## rhombohedral Ni3SeO6 (R3, no. 146), biaxially strained by +1% in the (10-10) plane
HSE06 results
remark: not the ground state
highest spin moment of any atom: 1.698 Bohr magnetons

## monoclinic GaAlN2 (Pm, no. 6)
HSE06@PBE results
calculated smallest valence-to-conduction band gap at the same k-point: 3.645 eV